DFT results

[r²SCAN] Y3MgCu3 in Cmcm: CIELAB lightness L* = 85, CIE a* = -2, b* = 17, chroma C* = 17
[r2SCAN shifted to the HSE06 gap] DySCl in P21/c: refractive index n at 589 nm for polarisation normal to (100) = 2.12, refractive index nb at 589 nm = 2.28, index of refraction along c at a wavelength of 589 nm = 2.29
[r2SCAN+rVV10] Nd2USe5 in Pnma: average atomic basin volume of neodymium from Bader analysis = 19.6 Å^3, average atomic basin volume of uranium from Bader analysis = 20.0 Å^3, average atomic basin volume of selenium from Bader analysis = 29.1 Å^3
[r²SCAN] La2Ni3CuGe4 in P-4m2: per-atom electron population of the occupied Cu(3d) states = 9.7, copper 3d band centre (filled states only, Fermi level at zero) = -3.33 eV, per-atom electron population of the occupied Ge(4s) states = 1.4, germanium 4s band centre (filled states only, Fermi level at zero) = -8.80 eV, per-atom electron population of the occupied Ge(4p) states = 3.0, germanium 4p band centre (filled states only, Fermi level at zero) = -3.09 eV
[r²SCAN] LiY4S5 in I4/m: volume-normalized absorption cross section of a small nanosphere in water (400–700 nm) = 40 μm²/μm³, volume-normalized absorption cross section of a small nanosphere in water (700–1350 nm) = 9.6 μm²/μm³
[r²SCAN] Y2Pt2Ga in Immm: interband imaginary permittivity ε″ at 0.5 eV = 51, interband imaginary permittivity ε″ at 0.75 eV = 30, interband imaginary permittivity ε″ at 1 eV = 28, interband imaginary permittivity ε″ at 1.25 eV = 22, interband imaginary permittivity ε″ at 1.5 eV = 19, interband imaginary permittivity ε″ at 2 eV = 13
[r²SCAN] In3AsO7 in C2221: m*_DOS (electrons) = 0.21 m_e, effective conduction band density of states (300 K) = 2.4e+18 cm⁻³, energy separation to the next conduction band = 3.13 eV, effective mass (holes) = 1.5 m_e, mdh* = 1.9 m_e, Nv at 300 K = 6.3e+19 cm⁻³
[r²SCAN] Ag4Au4Te in I4/mmm: DOS at the Fermi level (SOC included) = 0.32 per eV per atom